DFT results

According to DFT-r2SCAN, monoclinic MoTiZrO$_{6}$ (space group Cm, monoclinic) has a theoretical density of 5.739 g/cc, a mean nearest-neighbour distance of 2.009 Å, a lattice constant a of 15.20 Å, a lattice parameter b of 3.242 Å, a c of 4.022 Å and a lattice angle β of the conventional cell of 104.9 deg.
According to DFT-r2SCAN, SrZnAsH (space group R-3m) has a theoretical density of 4.794 g/cc, a mean nearest-neighbour distance of 2.208 Å, a lattice constant a of 4.216 Å, a c of 30.90 Å and a mean bond length between the Sr site and its 6 nearest neighbours of 2.850 Å.